Simulation summary

Ga₂AlN₂As (Imm2, orthorhombic), Mg_Al defect, 1 out of 5
functional: LDA
density of states within about 0.4 eV of the Fermi energy: 0.114 states/eV per atom

H₂HgNCl (Pmma, orthorhombic), freestanding sheet, thickness of 2 layers
functional: SCAN+rVV10
ionization energy: 8.04 eV

Mg2YSnN (P4/mmm), neutral Sn vacancy, 30-atom cell, from the pure elements
functional: r2SCAN+D3(BJ)+SOC
remark: doubtful: it includes the strain energy of another functional's geometry
defect formation energy: 3.61 eV

Bi2Se2ClI (P3m1), Te substituting for I, 1 in 4
functional: mTASK
theoretical widest band gap in the vicinity of the Fermi level: 1.372 eV
theoretical energy gap between occupied and unoccupied states: 0.000 eV

Sr₂NF (001) (Fd3̄m, cubic), t_film = 7.9 Å
functional: r2SCAN+D4
surface energy σ: 0.61 J m-2

Ca₃Ag₂F₈ (100) (P2/m, monoclinic), t_film = 6.7 Å
functional: GGA-PBEsol
conduction band minimum below the vacuum level: 3.73 eV

Fe₆Co₆NiPt (Amm2, orthorhombic)
functional: r²SCAN
formation energy: -0.06 eV atom⁻¹

GaTaO₄ (C2/m, monoclinic)
functional: r²SCAN
average volume per atom: 12.6 Å3/atom

Y₄Sb₃Bi (Pm3̄m, cubic), Te_Bi defect, 1 out of 4
functional: rMS-RPBEl
remark: doubtful: it includes the strain energy of another functional's geometry
substitution energy: -1.24 eV

Y3Rh2NiIn3 (P-62m), (10-10) surface, 6.4 Å film
functional: HSE
remark: doubtful: it includes the strain energy of another functional's geometry
surface energy σ: 1.38 J m-2

Zr3Co2Zn (P4/mmm), neutral N interstitial, 24-atom cell, from the pure elements
functional: r2SCAN+rVV10
defect formation energy: -3.19 eV

CsRb₂In₉ (I4̄m2, tetragonal)
functional: r²SCAN
average volume per atom: 35.4 Å3/atom

RuRh₄ (101̄1) (R3̄m, rhombohedral), t_film = 4.6 Å
functional: r²SCAN
surface energy σ: 2.66 J m-2

Ge₅Te₆ (C2/m, monoclinic)
functional: GGA-PBEsol
average volume per atom: 26.3 Å3/atom

Sr₂GeO₄ (P2₁/c, monoclinic), Nb_Ge defect, 1 out of 4
functional: r²SCAN
lattice parameter a: 5.872 Å
b: 7.234 Å
unit-cell edge length c: 11.21 Å
⟨d⟩ from the doped site to its 4 NNs: 1.940 Å
volume change per atom: 1.756 %

Ni₂GaGe₂ (100) (Pmmn, orthorhombic), t_film = 6.0 Å
functional: HISS+SOC
work function φ: 4.93 eV

Sc6ZnAl5 (Cmmm), neutral Sc vacancy (14-fold site), 36-atom cell
functional: HSE
density of states within about 0.4 eV of the Fermi energy: 0.378 states/eV per atom

Sb₂S₃ (P1̄, triclinic), Ge_Sb defect (site 3 of 4), 1 out of 16
functional: r2SCAN+rVV10
remark: doubtful: it includes the strain energy of another functional's geometry
substitution energy: 1.00 eV

Nb₅Mo₄Ru (110) (P4/mmm, tetragonal), t_film = 9.0 Å
functional: PET-MAD-S 1.6 (machine-learned potential)
surface energy σ: 2.63 J m-2

Ca₃Ir₂B (100) (C2/c, monoclinic), t_film = 9.0 Å
functional: HSE
density of states within about 0.2 eV of the Fermi energy: 0.430 states/eV per atom

In₂Ga₅AlP₈ (P3m1, trigonal), neutral Liᵢ defect, 48-atom supercell, referenced to the pure elements
functional: GGA-PBEsol
defect formation energy: 0.25 eV

RuPdGa₂ (110) (P4/mmm, tetragonal), t_film = 4.3 Å
functional: GGA-PBEsol
work function φ: 4.84 eV

TiBiAl2O6 (R3), Hf substituting for Ti, 1 in 4
functional: HSE
density of states within about 0.4 eV of the Fermi energy: 0.006 states/eV per atom
net spin magnetic moment per cell: 4 μB
maximum local spin moment: 0.782 μB

La5Cu4Zn (P4/mmm)
functional: r²SCAN
average volume per atom: 24.7 Å3/atom

Rh₃Pb (Fmmm, orthorhombic)
functional: MS2
theoretical bandgap: 0.00 eV

CsRbNa₂Se₂ (P4mm, tetragonal)
functional: r²SCAN
lattice parameter a: 4.935 Å
unit-cell edge length c: 8.007 Å

La₂Rh₃AuGa₄ (P4̄m2, tetragonal), neutral V_La defect, 30 atoms/cell
functional: r²SCAN
density of states within about 0.4 eV of the Fermi energy: 0.637 states/eV per atom

Sr3MgIn2 (P4/mmm)
functional: GGA-PBEsol
formation energy: -0.33 eV atom⁻¹

Ti₂Ru₃Ga (P3̄m1, trigonal), neutral Ti_Ru defect (next to 1 Ga, 6 Ru and 7 Ti), 36-atom supercell, referenced to the pure elements
functional: PET-MAD-S 1.6 (machine-learned potential)
defect formation energy: 1.67 eV

Ba4Ru4AsP3 (I4mm)
functional: r²SCAN
formation energy: -0.93 eV atom⁻¹

K2CdGeSe2S2 (C2)
functional: r²SCAN
remark: doubtful
orientationally averaged effective hole mass (harmonic average): 0.880 m_e

HfVCo4 (F-43m), neutral V vacancy, 24-atom cell, from the pure elements
functional: r²SCAN
remark: doubtful
defect formation energy: 1.83 eV